{"formula": "RuOsAl2", "sg": "Fm-3m", "case": "wavelength: 633, thickness: 10", "xc": "GGA-PBEsol", "a* (redness/greenness)": 32, "CIE b*": -5, "C* value in CIELAB colour space": 33, "flat-surface solar absorptance [%]": 30, "T_vis (daylight, 10 nm thick film) [%]": 64, "photon-energy span of the hyperbolic band [eV]": 0.00}